At the DFT-r2SCAN level, the Zr_Al-Be_Al complex in wurtzite AlN in #186 (q = 0) (remark: such values missed their lab check, which had only other elements) shows an initial-state Al 2p BE shift vs. the perfect crystal (avg. of 2 atoms, 2.7 Å from defect center) of 0.00 eV, an initial-state Al 2p core-level shift ΔEB with respect to the perfect crystal for the atom at 3.7 Å from the defect centre of 0.15 eV, an initial-state Al 2p BE shift vs. the perfect crystal (avg. of 2 atoms, 4.0 Å from defect center) of -0.18 eV and an initial-state Al 2p BE shift vs. the perfect crystal (avg. of 2 atoms, 4.3 Å from defect center) of -0.20 eV.